First-principles data

Formula	Space group	Method	Result	measured
hexagonal vanadium diboride	-	vdW-DF2	enthalpy of formation -0.6 eV atom⁻¹	formation enthalpy -203.67 kJ/mol, or -0.70363 eV/atom (298 K)
lanthanum hexaboride (LaB6)	Pm-3m, #221	HSE06+D3	shear modulus of a randomly oriented polycrystal 145 GPa; tensile modulus (isotropic) 346 GPa; isotropic Poisson ratio ν 0.198; C11 523 GPa; C12 25.1 GPa; C13 25.1 GPa	Young's modulus 400 GPa, Poisson's ratio 0.2, C11 453 GPa, C12 18 GPa (single crystal, 200 K, ultrasonic)